Computed values

Task: estimate the r2SCAN+rVV10 with HSE06 band edges result for the GaSe (0001) [P6<sub>3</sub>/mmc]/In<sub>2</sub>Se<sub>3</sub> (10-10) heterointerface.
Answer: barrier height for holes going from GaSe to In<sub>2</sub>Se<sub>3</sub> 0.775 eV and barrier height for electrons going from In<sub>2</sub>Se<sub>3</sub> to GaSe 0.704 eV

Q: What does r2SCAN+rVV10 with HSE06 band edges give for the Ar (111)/Ag<sub>3</sub>PS<sub>4</sub> (010) heterointerface?
A: The barrier height for holes going from Ar to Ag<sub>3</sub>PS<sub>4</sub> is -4.90 eV and the barrier height for electrons going from Ag<sub>3</sub>PS<sub>4</sub> to Ar is 3.21 eV.